{"formula": "orthorhombic Ca-Ag-Ga compound Ca2AgGa", "sg": "Amm2", "xc": "DFT (r2SCAN)", "formation energy [eV/atom]": -0.38}
{"formula": "Ca3Ta2O8", "sg": "I41/a", "case": "interstitial H", "xc": "r2SCAN, against HSE06's band edges", "defect's donor level, below the conduction-band bottom [eV]": 1.71, "defect's deepest level, from the nearer band edge [eV]": 1.71, "defect's acceptor level, above the valence-band top [eV]": 4.12, "formation energy of interstitial H⁺ at the valence-band top, from H2 gas [eV]": -2.51}
{"formula": "orthorhombic Hf2Ta3B6 (hafnium tantalum boride)", "sg": "Cmmm", "xc": "DFT (r2SCAN)", "magnetic moment [μB/atom]": 0.00}
{"formula": "triclinic Ni-Pt compound Ni3Pt2", "sg": "P-1", "xc": "DFT (r2SCAN)", "energy of the cheapest swap of two unlike atoms [eV]": -0.13}
{"formula": "monoclinic NbPd15B8 (niobium palladium boride)", "sg": "Cm", "xc": "DFT (r2SCAN)", "volume [Å³/atom]": 12.8}
{"formula": "tetragonal CaCdSe2 (calcium cadmium selenide)", "sg": "P-4m2", "xc": "r2SCAN+rVV10", "formation energy [eV/atom]": -1.33}
{"formula": "orthorhombic YZr2N2 (yttrium zirconium nitride)", "sg": "Immm", "xc": "DFT (r2SCAN)", "density [g/cm³]": 6.23, "energy above competing phases [meV/atom]": 47, "cohesive energy [eV/atom]": 6.58, "states at Fermi level [per eV per atom]": 0.47}
{"formula": "trigonal Tm3N2 (thulium nitride)", "sg": "P-3m1", "xc": "r2SCAN+D4", "barrier to sliding [meV/Å²]": 11.45, "barrier to sliding, at the harder gap if there are two [meV/Å²]": 11.45}
{"formula": "orthorhombic HfCrSi (hafnium chromium silicide)", "sg": "Pnma", "xc": "DFT (r2SCAN)", "formation energy [eV/atom]": -0.60}
{"formula": "tetragonal Ag2CuSbSe4", "sg": "I-4", "xc": "r2SCAN+rVV10", "volume [Å³/atom]": 25.4}
{"formula": "hexagonal Pd-Au-In compound Pd2Au3In3", "sg": "P-62m", "xc": "r2SCAN+rVV10", "magnetic moment [μB/atom]": 0.00}
{"formula": "hexagonal rubidium disulfide (Rb2S2)", "sg": "P-62m", "xc": "evGW0", "calculated band gap [eV]": 4.44}
{"formula": "monoclinic Mo3MnB4 (molybdenum manganese boride)", "sg": "Pm", "case": "(012) face, slab: large", "xc": "learned potential, on a structure that it relaxed and DFT didn't", "adsorption energy of H by a learned potential, on a structure that it relaxed and DFT didn't [eV]": -0.612}
{"formula": "monoclinic Zn3TeS2", "sg": "Cc", "case": "Mn at an interstitial site", "xc": "r2SCAN, against HSE06's band edges", "defect's donor level, below the conduction-band bottom [eV]": 0.52, "defect's acceptor level, above the valence-band top [eV]": 2.53, "defect's deepest level, from the nearer band edge [eV]": 0.71}
{"formula": "monoclinic CdSe2O5", "sg": "C2/c", "xc": "DFT (r2SCAN)", "formation energy [eV/atom]": -0.98, "lab value": "CdSe2O5 (phase not stated): formation enthalpy -827.7 kJ/mol (298 K, approximate, derived from dissolution enthalpy, acid solution calorimetry)"}
{"formula": "LiRh2Zn3", "sg": "Cmmm", "xc": "DFT (r2SCAN)", "magnetic moment [μB/atom]": 0.00}
{"formula": "tetragonal ordered ZnSe0.5S0.5", "sg": "P-4m2", "xc": "DFT (r2SCAN)", "formation energy [eV/atom]": -0.91}
{"formula": "Fe2Be3B", "sg": "P63/mmc", "xc": "DFT (r2SCAN)", "magnetic moment [μB/atom]": 0.78}
{"formula": "cubic ordered Hg0.25Cd0.75S", "sg": "P-43m", "case": "Ni at an interstitial site", "xc": "the study of a defect (r2SCAN+rVV10, against HSE06's band edges)", "defect's formation energy in mid-gap, under the growth that favours it [eV]": 1.42, "interstitial's formation energy in mid-gap, from its element [eV]": 0.88}
{"formula": "trigonal HfZrN (hafnium zirconium nitride)", "sg": "P3m1", "case": "(0001) face", "xc": "DFT (r2SCAN)", "surface energy [J/m2]": 2.12}
{"formula": "cubic MgTi3N (magnesium titanium nitride)", "sg": "Pm-3m", "xc": "DFT (r2SCAN)", "energy of the cheapest swap of two unlike atoms [eV]": 0.90}
{"formula": "tetragonal TiNbC2 (titanium niobium carbide)", "sg": "P4/mmm", "xc": "DFT (r2SCAN)", "calculated band gap [eV]": 0.00}
{"formula": "Tb5SnTe4", "sg": "I4/m", "case": "face: (0 0 1)", "xc": "DFT (PBEsol)", "remark": "97% if the elements aren't told apart", "share of the equilibrium shape on its main form of face [%]": 63}
{"formula": "monoclinic Y-Pd-Ga compound Y2PdGa", "sg": "P2_1/m", "xc": "DFT (r2SCAN)", "formation energy [eV/atom]": -0.80}
{"formula": "TaMoS4", "sg": "Pm", "case": "(001) surface", "xc": "r2SCAN+D4", "surface energy [J/m2]": 0.17}
{"formula": "ilmenite cadmium titanate", "xc": "DFT (r2SCAN)", "electrons' distance to the next band at their edge [eV]": 0.61, "holes' least distance to the next band, among the states near their edge [eV]": 0.00, "hole mass in the lightest direction [mₑ]": 1.90, "hole mass in the heaviest direction [mₑ]": 2.50, "distance from the holes' edge to the other spin's [eV]": 0.00, "holes' distance to the next band at their edge [eV]": 0.44}
{"formula": "hexagonal Nb2InB (niobium indium boride)", "sg": "P6_3/mmc", "xc": "r2SCAN+rVV10", "density [g/cm³]": 7.89, "energy above competing phases [meV/atom]": 27, "cohesive energy [eV/atom]": 6.10, "states at Fermi level [per eV per atom]": 0.24}
{"formula": "tetragonal HoScTe (holmium scandium telluride)", "sg": "P4/nmm", "xc": "r2SCAN+rVV10", "remark": "4f moments left out; the magnetic order is undecided", "largest atomic moment [μB]": 0.47, "magnetisation [T]": 0.00, "size of the spin polarisation at Fermi level [%]": 0.00, "lead of parallel spins over the best other order [meV per magnetic atom]": -2}
{"formula": "orthorhombic Sr3Hf2O7 (strontium hafnium oxide)", "sg": "Ccce", "xc": "DFT (r2SCAN)", "calculated band gap [eV]": 4.81}
{"formula": "monazite lanthanum chromate(V)", "xc": "r2SCAN+rVV10", "magnetic moment [μB/atom]": 0.17}
{"formula": "monoclinic Bi11Sc12O44(PO4)", "sg": "C2", "xc": "HSEsol", "volume [Å³/atom]": 12.1}
{"formula": "MgZnTeS", "sg": "P3m1", "case": "(11-20) surface", "xc": "r2SCAN+rVV10", "surface energy [J/m2]": 0.49}